First-principles data

| formula | system | method | remark | result |
|---|---|---|---|---|
| gaseous BH2 | name: boron dihydride | binary-encounter-Bethe (BEB) theory on G0W0 levels//ωB97X-D3(BJ) | this method missed its lab check | peak total electron-impact ionization cross section 3.11 Å² |
| bare Nb(110) substrate | ordered monolayer of the carboxylic acid C11H5F17O2 (R-COOH → RCOO* + ½ H2, R = 1H,1H,2H,2H-perfluorodecyl), molecular coverage 3.26 nm⁻², 1 per periodic cell | optB88-vdW on rev-vdW-DF2 geometries | not checked against measurements; a carboxylate has bent over, and binds through its carbon too | reaction energy per molecule (from the uncoated surface and the gas, negative if favourable) -4.52 eV |
| solid Mn2(C8H6)(CO)6 (C8H6 has SMILES C1=CC2=CC=CC2=C1) | molecular crystal, SG P1̄, 1 f.u./primitive cell | PBE0-D4//rev-vdW-DF2 | the same calculation in rev-vdW-DF2 missed its lab check on differences between like compounds | static sublimation energy (no vibrations) 110.4 kJ/mol; sublimation enthalpy at 298 K 104.5 kJ/mol; D4 dispersion part of the static sublimation energy 115.0 kJ/mol |
| Pt diffusion along the Σ3(111)[11̄0] symmetric tilt GB in fcc Cu | - | DFT-r2SCAN | this method missed its lab check | segregation energy from its most stable site in bulk Cu (negative if bound) 0.01 eV |